DFT results

Compound, Symmetry, System, Method, Remark, Formation energy (EF = Eg/2) [eV], Favoured charge state with the Fermi energy at the middle of the band gap [e]
zinc blende ZnSe, "F4̄3m, #216", "scandium-on-zinc substitution, with the pure elements as reservoirs", rev-vdW-DF2 with HSE06 band edges, not checked against measurements, -1.52, 1